Calculated properties

Q: What does HSE06-D3(BJ)//r2SCAN+rVV10 give for the reaction P(SiH3)3(g) + Cl* → P(SiH3)2* + SiH3Cl(g) (exchange with a surface group; the two bonds swap partners) at a surface Ge atom on chlorine-covered germanium (001) 2×1 surface (2.56 nm² slab cell) (remark: not checked against measurements)?
A: The reaction energy from separated reactants to separated products is -0.73 eV and the ΔE_rxn from the separated reactants to the adsorbed products, prior to desorption is -0.68 eV.

Q: What does RPBE//rev-vdW-DF2 give for the reaction CH3CH2I* → CH3CHI* + H* on Mo(110) precovered with 8.9 Cl per nm² (1.12 nm² cell) (remark: not checked against measurements; the layer rearranges into a higher form than its reference, and a lower one may exist)?
A: The surface reaction energy ΔE, each adsorbate in its own cell is 2.70 eV.

Q: What does optB88-vdW//rev-vdW-DF2 give for the reaction cyclo[CH(Si)CHCHCHCH]* → (Cp)* + Si* on Si/Ti-terminated Ti5Si3(0001) (remark: not checked against measurements; the program warned about an electronic state)?
A: The surface reaction energy ΔE, each adsorbate in its own cell is -1.22 eV.

Q: What does rev-vdW-DF2 give for the loss of CO from adsorbed Ir(acac)(CO), giving Ir(acac)* and CO*, on Ir(100) (acac: acetylacetonate) (remark: this method puts whole depositions too far uphill)?
A: The surface reaction energy ΔE, each adsorbate in its own cell is -0.19 eV.

Q: What does rev-vdW-DF2 give for the reaction Zr(MeCp)2(CH3)* → Zr(MeCp)2* + CH3* on Al-terminated D023-ZrAl3(110) (remark: this method puts whole depositions too far uphill)?
A: The surface reaction energy ΔE, each adsorbate in its own cell is -0.04 eV.

Task: estimate the rev-vdW-DF2 result for HfH(NH)* dissociation to Hf(NH)* + H* on the HfN(100) surface exposing both Hf and N (remark: this method puts whole depositions too far uphill).
Answer: surface reaction energy ΔE, each adsorbate in its own cell 0.77 eV

Task: estimate the RPBE//rev-vdW-DF2 result for the reaction Al(CH3CH(CH2)CH3)2(iPr-amd)* → Al(CH3CH(CH2)CH3)(iPr-amd)* + CH3CH(CH2)CH3* on Al-terminated NiAl(100) (iPr-amd: N,N'-diisopropylacetamidinate) (remark: this method puts whole depositions too far uphill).
Answer: surface reaction energy ΔE, each adsorbate in its own cell -1.75 eV

Q: What does RPBE//rev-vdW-DF2 give for the reaction RhCl(PF3)2* + Al(CH3)2* → Al(CH3)2Cl* + Rh(PF3)2* on Rh(100) (remark: this method puts whole depositions too far uphill; a bond is so stretched that an adsorbate may be little more than its pieces; a ligand is bound by another atom than usual)?
A: The surface reaction energy ΔE, each adsorbate in its own cell is 0.14 eV.

Task: estimate the rev-vdW-DF2//r2SCAN+rVV10 result for the etch step (*Si)2(*SiH)SiH + H(g) → (*Si)(*SiH)SiH2 + *Si• (H• breaking the Si-Si back bond; biaxially strained by +2%) on (2×1)-reconstructed Si(100) surface with each dimer atom capped by a single H (periodic slab with a lateral area of 1.23 nm²) (remark: not checked against measurements).
Answer: ΔE_rxn from isolated reactants to product -1.10 eV

Task: estimate the RPBE//rev-vdW-DF2 result for the reaction SiH3CH3* → CH3* + SiH3* on Si-terminated NbSi2(10-12) precovered with 16.3 F per nm² (1.53 nm² cell) (remark: not checked against measurements; the surface itself rearranges; it may split as it lands; the layer rearranges into a higher form than its reference, and a lower one may exist; the layer has a lower arrangement that the search missed; may include a further rebuilding of the surface).
Answer: surface reaction energy ΔE, each adsorbate in its own cell 1.61 eV

Task: estimate the RPBE//rev-vdW-DF2 result for AlH₂–acetylacetonate bond scission, AlH₂(acac)* → AlH₂* + acac*, on the aluminum-terminated Ni₂Al₃(101̄1) surface (acac: acetylacetonate) (remark: this method puts whole depositions too far uphill; a bond is so stretched that an adsorbate may be little more than its pieces).
Answer: surface reaction energy ΔE, each adsorbate in its own cell 0.38 eV

Q: What does r2SCAN on r2SCAN+rVV10 geometries give for the reaction Si-O + HBr → Si-Br + H-O of one molecule with one Si-O bond in amorphous La2Si2O7 (mean over 2 typical bonds) (remark: the same calculation in r2SCAN+rVV10 missed its lab check on reaction energies; a learned potential made the glass; the search is unsure in glasses with a metal; many such bonds gave no path)?
A: The net reaction energy E_rxn (reference: molecule in vacuum and empty glass matrix, negative values favorable) is 1.33 eV.

Task: estimate the RPBE//r2SCAN+rVV10 result for the ligand transfer O* + SOBr2 → O-SOBr* + Br*, which hands Br to a top In atom (originally bonded to 5 O) on bare bixbyite-type In₂O₃(111) (lateral cell area of 1.78 nm²) (remark: not checked against measurements; the ligand ends on another atom).
Answer: reaction energy ΔE = E(product) − E(separated reactants), most favorable site found -1.35 eV

Q: What does HSE06-D3(BJ)//r2SCAN+rVV10 give for the ligand transfer Cl* + HCOOH → HCOO* + HCl, which hands HCOO to a top Ga atom (originally bonded to 3 N and 2 Cl) on GaN(0001) with 0.75 ML Cl (relative to top-layer Ga) (lateral cell area of 1.05 nm²) (remark: not checked against measurements; other bonds change too; the polar slab has an unscreened field)?
A: The ΔE_rxn (separated reactants → adsorbed products, before desorption) is 0.52 eV.

Task: estimate the optB88-vdW//rev-vdW-DF2 result for surface decomposition of SiBr₄* to SiBr₃* + Br* on the Si termination of Mo₅Si₃(110) (remark: not checked against measurements).
Answer: surface reaction energy ΔE, each adsorbate in its own cell -1.85 eV

Q: What does r2SCAN on r2SCAN+rVV10 geometries give for the reaction S-S + HCl → S-Cl + H-S of one molecule with one S-S bond in GeS₂ (amorphous) (typical homopolar bond of 2.06 Å, target S with 1 S and 1 Ge neighbours, departing S with 1 S and 1 Ge neighbours, making 100° with the bond) (remark: the same calculation in r2SCAN+rVV10 missed its lab check on reaction energies; a learned potential made the glass; the molecule splits at another bond first)?
A: The net reaction energy E_rxn (reference: molecule in vacuum and empty glass matrix, negative values favorable) is 1.06 eV.

Q: What does r2SCAN+rVV10//rev-vdW-DF2 give for the reaction (Cp)* → cyclo[CCHCHCHCH]* + H* on Al/Cu-terminated η2-CuAl(001) (axes b < c < a) (remark: not checked against measurements)?
A: The surface reaction energy ΔE, each adsorbate in its own cell is 0.19 eV.

Task: estimate the r2SCAN+rVV10//rev-vdW-DF2 result for the reaction Ti(CH3)Cp2* → Ti(CH3)(Cp)* + (Cp)* on N/Ti-terminated TiN(100) (remark: this method puts whole depositions too far uphill).
Answer: surface reaction energy ΔE, each adsorbate in its own cell -0.16 eV

Task: estimate the r2SCAN+rVV10//rev-vdW-DF2 result for the reaction CCC* → C2* + C* on Al/Co-terminated CoAl(110) (remark: not checked against measurements; the energy of spin polarization is rev-vdW-DF2's; the program warned about an electronic state; the slab's lower magnetic state isn't used).
Answer: surface reaction energy ΔE, each adsorbate in its own cell -0.11 eV

Task: estimate the optB88-vdW//rev-vdW-DF2 result for the reaction SiFCH3* → CH3* + SiF* on Pt(111) (remark: not checked against measurements).
Answer: surface reaction energy ΔE, each adsorbate in its own cell -0.18 eV

Task: estimate the HSE06-D3(BJ)//r2SCAN+rVV10 result for the reaction H2O(g) → OH* + H* (dissociative adsorption; OH goes to the Al atom and H to the N atom) at two top atoms that face each other across a trough (bare Al and bare N) on clean (101̄0)-oriented AlN surface (1.23 nm² slab cell) (remark: not checked against measurements).
Answer: energy of reaction, from isolated reactants to product -2.79 eV

Q: What does RPBE//rev-vdW-DF2 give for the reaction SiH2I2* → SiH2I* + I* on Si-terminated tetragonal WSi2(112) precovered with 5.6 I per nm² (1.24 nm² cell) (remark: not checked against measurements; the surface itself rearranges; the layer rearranges into a higher form than its reference, and a lower one may exist; an adsorbed state may be short-lived; the layer has a lower arrangement that the search missed; may include a further rebuilding of the surface)?
A: The surface reaction energy ΔE, each adsorbate in its own cell is 2.17 eV.

Q: What does PBE0-D3(BJ) on r2SCAN+rVV10 geometries give for the reaction Se-Se + CH3OH → Se-OCH3 + H-Se of one molecule with one Se-Se bond in GeSe₂ (amorphous) (averaged over 3 representative bonds) (remark: the same calculation in r2SCAN+rVV10 missed its lab check on reaction energies; a learned potential made the glass; at some sites it includes a lasting rearrangement of the glass)?
A: The net reaction energy E_rxn (reference: molecule in vacuum and empty glass matrix, negative values favorable) is 1.19 eV.

Q: What does rev-vdW-DF2//r2SCAN+rVV10 give for the etch step (*O)3SiCl + HCl(g) + H2O(g) → (*O)2SiCl2 + *OH + H2O(g) (HCl breaking the Si-O back bond, with H2O as the proton's relay) on OH-terminated SiO₂(101) (α-cristobalite, single silanols, 4.9 OH nm⁻²) (periodic slab with a lateral area of 1.63 nm²) (remark: not checked against measurements)?
A: The reaction energy from separated reactants to separated products is 0.95 eV, the rxn energy (sep. reactants → sep. products, best site found) is 0.11 eV and the ΔE (separated reactants → adsorbed products) is 0.60 eV.